orthorhombic Ta3O8 in Pmma, No. 51
functional: rev-vdW-DF2
remark: not checked against measurements; open d shells are described poorly without a U
ΔHf(298 K) from Ta(s) and O2(g, 1 bar), harmonic approximation: -2.766 eV per atom

reaction Al(C2H5)* → Al* + C2H5* on Al-terminated Al3Ti(110)
functional: RPBE//rev-vdW-DF2
forward activation barrier from the adsorbed reactant: 1.23 eV

the aqueous half-reaction [VOCl2(H2O)3]⁺ + H⁺ + e⁻ ⇌ [VCl2(OH)(H2O)3]⁺
functional: ωB97M-V/SMD//B3LYP-D4 with 12 explicit outer waters
remark: the method's mean absolute error on like measurements is 0.19 V
E° vs SHE: 1.27 V

Si dangling bond (backed by one Ge, one O and one Si) with added O near the interface of HfO2/SiO2 on Si0.75Ge0.25(001) strained to Si, 0.6 Å into the Si0.75Ge0.25 from interface 1, the upper (001) face of Si0.75Ge0.25 against SiO2
functional: HSE06 hybrid DFT
remark: one site in one model; the site was built around H, so may be tight; a lower structure may be missing; the passivant also bonds to other atoms; the defect moves or rebonds away from this site; not checked against measurements
E_bind of O (isolated-atom reference, positive = stable against loss of the atom), same charge +1 with and without the atom: 6.09 eV
Eb vs. free O atom (EF = EV of Si0.75Ge0.25, positive when bound): 6.09 eV

β-Si3N4(10-10) with 4.5 NH2 and 4.5 NH per nm², etch step (*N)3Si(NH2) + HF(g) → (*N)3SiF + NH3(g) (HF replacing NH2), 1.32 nm² cell
functional: RPBE//r2SCAN+rVV10
remark: not checked against measurements
adsorption energy ΔE_ads of the unreacted species (more negative = more strongly bound): -0.53 eV
ΣE(isolated products) − ΣE(isolated reactants): -1.06 eV
overall reaction energy at the best site identified (reactants and products both separated): -1.19 eV
E(adsorbed products) − E(separated reactants): -1.09 eV
desorption energy of the gas-phase product: 0.03 eV

N(CH3)3 adsorbed on Ru(0001)
functional: rev-vdW-DF2
ZPE change on adsorption: 0.04 eV
net QTAIM charge on the adsorbate: 0.08 e
change in work function due to adsorption of one adsorbate per 1.02 nm²: -1.18 eV
highest-frequency harmonic mode of the adsorbate: 2973 cm-1

atom of silicon replacing aluminum at the coincidence interface joining the (110) face of NiAl to the (0001) face of ruthenium, one solute atom per 0.93 nm², matched at 8:15 surface cells, rotated by 30°, Ru strained by -0.2% and -2.2%
functional: RPBE
remark: not checked against measurements; an idealized interface, with no sites tried inside the Ru
min E_seg vs. substitutional solute in bulk NiAl (E_seg < 0: segregation favored): -0.23 eV

gas-phase reaction [Pb(NEt2)2]2 → 2 Pb(NEt2)2
functional: ωB97M-V//PBE0-D3(BJ)
remark: not checked against measurements
dissociation enthalpy at 298 K: 151.2 kJ mol⁻¹
ΔG_rxn at 298 K and 1 bar: 83 kJ mol⁻¹
ΔG_rxn at 500 K and 1 bar: 36 kJ mol⁻¹
ΔG_rxn at 700 K and 1 bar: -10 kJ mol⁻¹

gaseous NFBr2, name: dibromofluoroamine
functional: PBE0-D3(BJ)//ωB97X-D3(BJ)
remark: not checked against measurements
adiabatic ionization energy: 9.61 eV
VEA: 1.26 eV
adiabatic electron affinity (anion strongly elongated): 2.53 eV
anion vertical detachment energy (anion greatly stretched): 3.42 eV

ε-titanium hydride
functional: RPBE
a: 3.212 Å
unit-cell edge length c: 4.277 Å
experiment: a = 4.44 Å (ε, face-centred tetragonal, face-centred tetragonal cell, cathodically formed hydride layer)

amorphous InGaZnO4 quenched at 3 K/ps, Zn atom (neighbours O at 1.94, 1.99 and 2.01 Å; H at 1.69 Å; nearest metal Zn at 2.88 Å; 1.69 Å from the defect) at interstitial H (charge -1; as H on metal; nearest metals Zn at 1.7 Å, Zn at 1.9 Å, In at 2.2 Å, Ga at 2.7 Å and Ga at 3.1 Å)
functional: r2SCAN meta-GGA
remark: such values missed their lab check; a learned potential made the glass; usually not the lowest form at this charge; includes a lasting rearrangement of the glass
⁶⁷Zn C_Q: -20.5 MHz
electric field gradient asymmetry parameter: 0.60

quartz (silica) in P3221, No. 154, Ga substitutional on Si, in its lowest form at each charge
functional: HSEsol
remark: not checked against measurements
lowest eigenvalue of the elastic dipole tensor in charge state -1, with the Fermi level at the VBM (positive for lattice expansion): 0.4 eV
second-largest principal value of the elastic dipole tensor Pij at q = -1 with the Fermi level at the valence band edge (positive sign for expansion): 0.8 eV
largest elastic dipole eigenvalue at charge -1, Fermi energy at the valence-band maximum (positive if the lattice expands): 4.5 eV

bulk SiGe (F-43m) in which 3.12% of the silicon sites are occupied by lead (impurity density 7.3×10²⁰ cm⁻³), atomically ordered alloy, neutral dopants on a regular lattice, r2SCAN cell of the dopant-free crystal
functional: r2SCAN meta-GGA
remark: not checked against measurements
average relative lattice constant change expected on relaxing the supercell: 0.388 %
Δa/a per unit doping concentration: 5.29 Å3
calculated energy gap change attributable purely to doping-induced lattice strain: 0.018 eV

Sn–O bond cleavage by H3PO4 in the tin silicate cluster model Sn(OH)3-OSi(OH)3 in aqueous solution, 3 further explicit waters, etchant at 1 mol/L, a path on which the metal first binds the new group
functional: ωB97M-V/SMD//B3LYP-D4
remark: this method missed its lab check; the vibrations don't confirm a saddle; the metal has fewer neighbors than in many solids, so may react far more easily than its film; the metal may hold too few waters; ωB97M-V's barriers on metals are below measured ones; forms with a further bridge, which can be much lower, were left out
ΔG‡ component at 25 °C from the electronic energy in vacuum: -10.6 kJ mol⁻¹
continuum solvation term of the activation Gibbs energy ΔG‡ at 25 °C: 71.4 kJ mol⁻¹
zero-point component ΔE_ZPE of the Gibbs activation energy at 25 °C: -6.9 kJ mol⁻¹
thermal enthalpy term in the activation free energy at 25 °C: 1.1 kJ mol⁻¹
entropic component of the activation free energy (−TΔS, 25 °C): -4.5 kJ mol⁻¹

bare (111) face of copper, reaction CoCp2 → C10H9Co* + H* (by C-H scission; CoCp2 = bis(cyclopentadienyl)cobalt), 0.88 nm² cell, gas at 10 Pa
functional: transition-state theory on optB88-vdW//r2SCAN+rVV10
remark: r2SCAN+rVV10 missed its lab check on sticking probabilities; assumes that the H is carried off
log₁₀ of the net reaction rate per surface site (s⁻¹) at 150 °C, side reactions ignored: -0.8
log₁₀ of the net reaction rate per surface site (s⁻¹) at 250 °C, side reactions ignored: -0.8
log₁₀ of the net reaction rate per surface site (s⁻¹) at 350 °C, side reactions ignored: -0.9
log₁₀ of the net reaction rate per surface site (s⁻¹) at 450 °C, side reactions ignored: -0.9

non-crystalline Ga2O3, O atom (bonded to 3 Ga; 2.57 Å from the defect) at interstitial H (charge -1; as H on metal; nearest metals Ga at 1.5 Å, Ga at 2.7 Å, Ga at 2.9 Å, Ga at 3.1 Å and Ga at 3.4 Å)
functional: HSE06 on r2SCAN geometries
remark: such values missed their lab check; a learned potential made the glass; usually not the lowest form at this charge
¹⁷O quadrupole coupling C_Q (eQV_zz/h): 6.09 MHz

amorphous Ga-Zn mixed oxide with a molar Ga-to-Zn ratio of 2:1, O atom (bonded to 2 Ga and 1 Zn at 1.81 to 1.99 Å) (the 2nd highest in coupling of 3 such), defect-free, quenched sample 1
functional: r2SCAN meta-GGA
remark: such values missed their lab check; a learned potential made the glass
¹⁷O quadrupole coupling C_Q (eQV_zz/h): 5.45 MHz
electric field gradient asymmetry parameter: 0.49

gaseous Si(NMe2)(OEt), name: (dimethylamido)(ethoxo)silicon
functional: binary-encounter-Bethe (BEB) theory on Hartree-Fock orbitals with an ωB97M-V threshold
remark: not checked against measurements
maximum total ionisation cross section by electron impact: 17.5 Å²
electron energy at the peak of the ionisation cross section: 76 eV

Nb on Hf's site beside a vacancy of S in free-standing monolayer 1T-HfS2
functional: rev-vdW-DF2
remark: depends on the cell's size; not checked against measurements
association energy for neutral pair from neutral constituents (energy cost of separating the pair): 0.43 eV

Ta on Mo's site beside a vacancy of S in free-standing monolayer 2H-MoS2
functional: HSE06 hybrid DFT
remark: the spin is unsure; such sites, shapes and spins missed their lab check
μ_spin, net, at charge +1: 2 μ_B

trigonal tellurium in P3121, No. 152, substitutional As, in the growth that favours it most, with chemical potentials relative to the elements of -0.01 eV for As and 0 eV for Te
functional: r2SCAN+rVV10 with HSE06 band edges + a hydrogenic model with r2SCAN's band mass
remark: an unsure finite-size correction; not checked against measurements
E_f(q = 0, EF = E_VBM): 0.70 eV

a single W adatom at a close-packed step of W(110)
functional: transition-state theory on r2SCAN+rVV10
remark: this method missed its lab check on barriers; the slab's magnetism may be an artefact
step-down hop rate per path at 25 °C: 6.3e-27 s⁻¹
step-down hop rate per path at 100 °C: 3.8e-19 s⁻¹
step-down hop rate per path at 250 °C: 2.8e-10 s⁻¹
step-down hop rate per path at 400 °C: 2.4e-05 s⁻¹

cubic diamond (carbon), Si in an interstitial position, charge -1, 1 unpaired electron
functional: DFT (PBEsol)
remark: from a small supercell, whose images affect the defect strongly
d(Si–C) to the closest C atom: 1.64 Å
spring constant for stretching between silicon and the closest carbon atom: 37.0 eV/Å²
Si–C distance (2nd to 4th nearest C atoms): 1.73 Å
k_stretch(Si–C) for the 2nd–4th closest C atoms to Si: 26.7 eV/Å²
interatomic distance r(Si–C) to the 5th closest C atom: 1.77 Å
k_stretch(Si–C) for the 5th nearest C: 17.6 eV/Å²

H/Si0.5Ge0.5(100)-(2×1) with two H per dimer, one on each atom, C atom (in CF2; bonded to 2 F, and to Si and Ge of the surface) of reacted CF2 (inserted into a surface Ge-Si bond), coverage 0.82 per nm²
functional: r2SCAN on r2SCAN+rVV10 geometries
remark: one random arrangement of the alloy; other products may be lower
ground-state QTAIM charge of C: 0.26 e
Bader charge on core-ionised C, counting the hole's positive charge: -0.11 e
ΔN_Bader of the adsorbate (core-hole state minus ground state, overestimates charge transfer): 0.65

the reaction AlF* + H* → Al* + HF* on Rh(211)
functional: r2SCAN+rVV10//rev-vdW-DF2
remark: the same calculation in rev-vdW-DF2 missed its lab check; the slab's lower magnetic state isn't used
activation barrier from reactants adsorbed at infinite separation: 2.08 eV

structurally distorted (100)-oriented cubic TaN with a bare surface, C atom (bonded to 2 H, O and C) of intact adsorbed EtOH, coverage 0.65 per nm²
functional: r2SCAN ΔSCF on r2SCAN+rVV10 geometries
remark: not checked against measurements; the thin slab distorts; the surface is metastable, as it has a lower form; the slab is probably too thin, so it may be 0.4 eV off; the hole is probably overscreened in this small cell
core-level C 1s binding-energy shift (relative to C bonded to 2 H, O and C in gaseous EtOH, after adding the adsorbate-free surface's work function): -1.13 eV
final-state (screening) part of the C 1s shift (relative to C bonded to 2 H, O and C in gaseous EtOH, after adding the adsorbate-free surface's work function): -2.34 eV

single Ru adatom on Mo(110) with Ga in a quarter of its top layer
functional: RPBE
remark: not checked against measurements; the added element's arrangement is assumed
ΔE_hop, easy direction: 0.939 eV
adatom–surface atom exchange barrier, Eex: 0.850 eV

formation of the loosely bound complex Ag(C2H4)⁻ and a free Cl atom by DEA to AgCl(C2H4) in the gas phase
functional: ωB97M-V//ωB97X-D3(BJ)
remark: not checked against measurements
thermodynamic energy threshold E_thr at 0 K: 3.18 eV

zinc-blende BP in F-43m, Cr on B's site, charge +1, 2 unpaired electrons, no free-carrier scattering
functional: r2SCAN + T-matrix and Boltzmann transport
remark: this method missed its lab check on dopants that give free carriers; leaves out scattering by the defect's spin or reorientation
lattice heat conductivity for 1 × 10¹⁷ defects per cubic centimetre at 300 K: 467 W/m·K
κph (T = 300 K, n_def = 1 × 10¹⁸ cm⁻³): 432 W/m·K
kL (300 K, defect conc. 1e19 cm⁻³): 317 W/m·K
lattice thermal conductivity κL (300 K, 1e20 defects/cm³): 149 W/m·K
lattice part of the thermal conductivity at 300 K with 1 × 10²¹ defects per cm³: 51.2 W/m·K

Si(001) substrate with a Si4O5N2 overlayer, interface 2
functional: r2SCAN meta-GGA
remark: one small model of the interface; the same calculation in HSE06 missed its lab check
VBO (VBM of Si minus VBM of amorphous Si4O5N2): 1.81 eV
CBO, CBM of a-Si4O5N2 minus CBM of Si: 2.47 eV

amorphous In-Ga-Zn oxide (In:Ga:Zn = 1:1:2), In atom (bonded to 5 O; 2.87 Å from the defect) at interstitial H (charge -1; as H on metal; nearest metals Zn at 1.7 Å, Zn at 1.7 Å, Zn at 2.7 Å, In at 2.9 Å and Zn at 3.0 Å)
functional: r2SCAN meta-GGA
remark: not checked against measurements; a learned potential made the glass; usually not the lowest form at this charge; without the cell's charged background, about 0.2 eV higher per unit of positive charge; with the core hole its sign may differ
ΔEB(In 1s, initial state) with respect to the pristine-film In average: -0.16 eV
initial-state In 1s core-level shift (CLS) from the same atom's binding energy in the pristine structure: 0.08 eV

CH3C(CH)NC(ads) → CH3CCH(ads) + CN(ads) on mixed-terminated (Ni/Si) NiSi(111)
functional: harmonic transition-state theory on RPBE//rev-vdW-DF2
remark: the surface itself rearranges
log10 of the forward rate constant in s⁻¹ at 200 °C: 6.6
log10 of the forward rate constant in s⁻¹ at 300 °C: 7.8
log10 of the forward rate constant in s⁻¹ at 400 °C: 8.7